Computed values

When YTi2Rh3 (P4/mmm) is calculated with r²SCAN (remark: doubtful: two programs disagree under PBEsol), the intraband plasma frequency ω_p (E ∥ c) is 1.320 eV.